{"compound": "Mg2Ag3Au4", "space_group": "C2/m", "method": "r²SCAN", "ΔEf [eV atom⁻¹]": -0.3}
{"compound": "Ga2GeBi", "space_group": "I-42d", "method": "r2SCAN+rVV10", "ΔEf [eV atom⁻¹]": 0.1}
{"compound": "La4SiTeSe2", "space_group": "P2/m", "method": "r2SCAN+rVV10", "ΔEf [eV atom⁻¹]": -1.8}
{"compound": "CmBr4", "space_group": "P-1", "method": "r2SCAN+rVV10", "ΔEf [eV atom⁻¹]": -1.6}
{"compound": "Ga5Sr3", "space_group": "Cmcm", "method": "r²SCAN", "ΔEf [eV atom⁻¹]": -0.5}
{"compound": "Ni4HfB4", "space_group": "P42/nmc", "method": "r²SCAN", "ΔEf [eV atom⁻¹]": -0.4}
{"compound": "Tl2RhBr6", "space_group": "Fm-3m", "method": "r2SCAN+rVV10", "ΔEf [eV atom⁻¹]": -0.7}
{"compound": "RhCoMg4La2", "space_group": "Amm2", "method": "r²SCAN", "ΔEf [eV atom⁻¹]": -0.2}